Calculated properties

| Compound | Symmetry | Case | Theory | Result |
|---|---|---|---|---|
| Al2GeO5(001) surface | Cmcm, #63 | 14.2 Å film | PBEsol+D3 | ionization potential (IP) 8.0 eV |
| Sc2IrCu | Fm-3m | neutral Sc vacancy, 32-atom cell | PBEsol | average DOS within approximately ±0.4 eV of the Fermi level 0.596 states/eV per atom |